Calculated properties

Crystal; Space group; Theory; Remark; Formation energy [eV/atom]; expt.
ZrGe; F-43m; GGA-PBEsol; -; 0.30; -
Ti5Ir; P4/mmm; HSE; doubtful: it includes the strain energy of another functional's geometry; -0.35; -
Ge3Si6C5; R3m; r2SCAN+rVV10; -; 0.61; -
CoPdFe6Pt2Ni6; Cm; SOGGA11; doubtful: it includes the strain energy of another functional's geometry; -0.03; -
Ta3Al4; Immm; RPA@r2SCAN; -; -0.20; -
Pb4HgS5; I4; GGA-PBEsol; -; -0.44; -
InB4P2As3; Imm2; GGA-PBEsol; -; 0.01; -
high quartz (SiO2); -; LDA; doubtful: it includes the strain energy of another functional's geometry; -3.15; SiO2 (alpha quartz, P3121): formation enthalpy -910.94 kJ/mol